With r²SCAN, we obtain for CuPt14Ti (P4/mmm, no. 123) a Drude plasma energy ħΩ_p of 4.60 eV, a v_F,rms of 3.17 ×10⁵ m/s, a product of electrical resistivity ρ and carrier mean free path λ of 8.23 ×10⁻¹⁶ Ω m², a plasma frequency along the direction where it is lowest of 4.17 eV, a Drude plasma energy (maximum over directions) of 4.81 eV and a best-axis ρλ of 7.77 ×10⁻¹⁶ Ω m². With r²SCAN, we obtain for TiV5Sb2 (P-4m2) a B_0 of 175 GPa. Calculations on SrAl2SiO6 (C2/c) with r²SCAN yield an electric field gradient (EFG) V_zz at strontium nuclei of -10.9 ×10²¹ V/m², a Sr quadrupolar asymmetry parameter η_Q of 0.47, a Sr quadrupolar coupling constant C_Q (absolute value) of 80.3 MHz, a max. NQR freq. (Sr) of 13.1 MHz, an electric field gradient (EFG) V_zz at aluminum nuclei of -3.20 ×10²¹ V/m² and an Al quadrupolar asymmetry parameter η_Q of 0.78. With r2SCAN+rVV10, we obtain for cubic Br3CsSn (Pm-3m, no. 221) a mean Bader basin volume V_Bader of Cs of 43.7 Å³, a mean Bader basin volume V_Bader of Sn of 21.8 Å³ and a mean Bader basin volume V_Bader of Br of 41.8 Å³. With r2SCAN shifted to the HSE06 gap, we obtain for Cs2F7RbSi (Cmmm, no. 65) a n_∞ of 1.46, an ε_inf of 2.14, a refractive index at 589 nm of 1.47, an optical anisotropy Δn in the long-wavelength limit of 0.005, a birefringence (λ = 589 nm) of 0.006 and a constringence of 100. Calculations on O5Ta2 (Pmmn, no. 59) with r²SCAN yield a Pugh's ratio B/G of 3.49, a compressional wave velocity of 6.25 km/s, a transverse acoustic velocity of 2.85 km/s, a Debye velocity of 3.21 km/s, a Θ_D of 398 K and a κ_min of 1.2 W/m·K. Measurements on O5Ta2 (phase not stated) find a longitudinal speed of sound of 4.8 km/s (textured sputtered film, surface acoustic waves) and a transverse speed of sound of 2.6 km/s (textured polycrystalline sputtered film). With r2SCAN+rVV10, we obtain for La2GaBi4 (P-4m2) a ρλ figure of merit along the worst transport axis of 230 ×10⁻¹⁶ Ω m². Calculations on Br4CuLa (C2/c, no. 15) with r2SCAN+rVV10 yield a normalized first moment of the occupied Br 4p projected density of states about the VBM of -3.23 eV. Calculations on BaInNbO6Sr (F-43m, no. 216) with r²SCAN yield a Nb–O nearest-neighbor distance of 1.98 Å, an In–O nearest-neighbor distance of 2.14 Å, a Ba–O nearest-neighbor distance of 2.92 Å and a Sr–O nearest-neighbor distance of 2.92 Å. Calculations on AsCaCo2N (Cmcm, no. 63) with r²SCAN yield an electric field gradient (EFG) V_zz at calcium nuclei of 2.29 ×10²¹ V/m², a Ca quadrupolar asymmetry parameter η_Q of 0.54, a Ca quadrupolar coupling constant C_Q (absolute value) of 2.26 MHz, a max. NQR freq. (Ca) of 0.469 MHz, an electric field gradient (EFG) V_zz at cobalt nuclei of 3.20 ×10²¹ V/m² and a Co quadrupolar asymmetry parameter η_Q of 0.07. Calculations on Co2Ni5Pt4 (C2/m) with r²SCAN yield a magnitude of the spin contribution to the cobalt magnetic moment in the presence of SOC of 2.16 Bohr magnetons, a magnitude of the spin contribution to the nickel magnetic moment in the presence of SOC of 0.88 Bohr magnetons, a magnitude of the spin contribution to the platinum magnetic moment in the presence of SOC of 0.34 Bohr magnetons and a net spin moment with SOC of 9.40 μB per formula unit. Calculations on SbSe2 (C2/m, no. 12) with r2SCAN+SOC yield a valence-band spin splitting of 0.00 meV, a k-linear spin-splitting coefficient of the valence band of 0.00 eV Å, a conduction-band spin splitting of 0.00 meV and a conduction-band spin-splitting coefficient α of 0.00 eV Å. With r2SCAN+rVV10, we obtain for CuAs4S3Cl (Pbcm) a shear modulus of 9.8 GPa, an E of 24.7 GPa, a Poisson's ratio ν of 0.25, a mass density of 3.81 g/cm^3, an inverse volume compressibility of 16.5 GPa and a universal anisotropy index (5G_V/G_R + K_V/K_R − 6) of 0.33. With r²SCAN, we obtain for Ir2Ni2W (C2/m, no. 12) a Drude plasma energy ħΩ_p of 4.39 eV, a v_F,rms of 2.97 ×10⁵ m/s, a product of electrical resistivity ρ and carrier mean free path λ of 8.83 ×10⁻¹⁶ Ω m², a plasma frequency along the direction where it is lowest of 3.96 eV, a Drude plasma energy (maximum over directions) of 4.88 eV and a best-axis ρλ of 7.75 ×10⁻¹⁶ Ω m². Calculations on BaGa2O3S (Imm2, no. 44) with r²SCAN yield an effective hole mass parallel to a of 2.7 m_e, a hole effective mass along c of 13 m_e and a hole effective mass along b of 18 m_e. With r²SCAN, we obtain for Fe6GeSi (P4/mmm, no. 123) a nearest-neighbour spacing d(Fe–Fe) of 2.54 Å, a Fe–Si nearest-neighbor distance of 2.54 Å and a Fe–Ge nearest-neighbor distance of 2.57 Å. With r²SCAN, we obtain for Ge4La2Pd4Sr (Immm, no. 71) a perceptual lightness L* of 71, a CIELAB a* (+ red, − green) of 4, a b* value of 8 and a C*_ab of 8. Calculations on Nd2(CN2)3 (C2/m) with r²SCAN yield a m* of holes at 3° from the c-axis of 0.85 m_e, a hole effective mass along b of 5.1 m_e and a hole mass 3° off the bc-plane normal of 19 m_e. With r²SCAN, we obtain for Au5SrZn2 (Immm, no. 71) a N(E_F) of 0.33 per eV per atom. Calculations on NbSi2Zr (Pmc21, no. 26) with r²SCAN yield a ρλ figure of merit along the worst transport axis of 20.0 ×10⁻¹⁶ Ω m². Calculations on C18H14Cl2N2O2 (P-1, no. 2) with r2SCAN+rVV10 yield a valence-band separation E_v1 − E_v2 of 0.01 eV. Calculations on C14H12Br2O2 (P-1, no. 2) with HSE yield a calculated lowest direct bandgap of 3.34 eV and a calculated fundamental gap including spin–orbit effects of 3.31 eV. Calculations on CuF6In (C2/m, no. 12) with r2SCAN+rVV10 yield a calculated lowest direct bandgap of 2.09 eV. Calculations on HLaLiSb (P4/nmm, no. 129) with r2SCAN shifted to the HSE06 gap+SOC yield a calculated excess of the optical onset over the energy gap of 0.68 eV, a lowest photon energy with direct absorption coefficient α_dir ≥ 10 μm⁻¹ of 1.39 eV, an α_dir(589 nm) of 37 per μm and an ideal solar conversion efficiency of a 0.5 micron thick PV cell without phonon-assisted absorption of 4.3 %. With r²SCAN, we obtain for CuAu14In (Amm2) a Drude plasma energy ħΩ_p of 6.93 eV, a v_F,rms of 10.6 ×10⁵ m/s, a product of electrical resistivity ρ and carrier mean free path λ of 11.5 ×10⁻¹⁶ Ω m², a plasma frequency along the direction where it is lowest of 6.70 eV, a Drude plasma energy (maximum over directions) of 7.21 eV and a best-axis ρλ of 10.8 ×10⁻¹⁶ Ω m². Calculations on cubic Sr2NiWO6 (Fm-3m) with r2SCAN+U yield a Ni 3d electron count per atom (filled states) of 8.2, a normalized first moment of the occupied Ni 3d projected density of states about the VBM of -2.16 eV, a W 5d electron count per atom (filled states) of 3.0, a normalized first moment of the occupied W 5d projected density of states about the VBM of -4.39 eV, an O 2p electron count per atom (filled states) of 5.1 and a normalized first moment of the occupied O 2p projected density of states about the VBM of -2.35 eV. Calculations on Pd2PtSc3 (P-3m1, no. 164) with r²SCAN yield a Sc 3d electron count per atom (filled states) of 1.8, an occupied Sc 3d band center relative to the Fermi level of -2.69 eV, a Pd 4d electron count per atom (filled states) of 9.3, an occupied Pd 4d band center relative to the Fermi level of -3.67 eV, a Pt 5d electron count per atom (filled states) of 9.0 and an occupied Pt 5d band center relative to the Fermi level of -3.95 eV. Calculations on AlGaTi2Zn2 (P-6m2, no. 187) with r²SCAN yield a Re(ε) at 633 nm of 3.3 and an ε_2 at 633 nm of 15. Calculations on cubic AlLaO3 (Pm-3m, no. 221) with r²SCAN yield a valence-band separation E_v1 − E_v2 of 0.00 eV. Calculations on Pd3PtSe4 (P42/m, no. 84) with r²SCAN yield an electric field gradient (EFG) V_zz at selenium nuclei of -6.63 ×10²¹ V/m² and a Se quadrupolar asymmetry parameter η_Q of 0.50. Calculations on Y4NiTe (Pnma) with r²SCAN yield an Y 4d contribution to N(E_F) in states per eV per Y atom of 0.68, a Ni 3d contribution to N(E_F) in states per eV per Ni atom of 0.27, a Te 5s contribution to N(E_F) in states per eV per Te atom of 0.009 and a Te 5p contribution to N(E_F) in states per eV per Te atom of 0.041. Calculations on S3SeSn2 (Pm, no. 6) with r2SCAN+rVV10 yield a Sn 5s electron count per atom (filled states) of 1.2, a normalized first moment of the occupied Sn 5s projected density of states about the VBM of -7.63 eV, a Sn 5p electron count per atom (filled states) of 2.0, a Se 4p electron count per atom (filled states) of 4.4, a normalized first moment of the occupied Se 4p projected density of states about the VBM of -1.84 eV and a S 3p electron count per atom (filled states) of 4.5.